Calculated properties

r2SCAN+D3(BJ) run on Ga2Sb2Te5Se (space group No. 8), with the lattice vectors of Ga2Al2Te5Se finished: lowest optical phonon at the zone centre (negative if imaginary) = 24.77 cm⁻¹
DFT-PBEsol run on Mg2Cd2HgTe5 (space group Imm2), +1.6% biaxial strain in the (100) plane finished: lowest optical phonon at the zone centre (negative if imaginary) = 23.60 cm⁻¹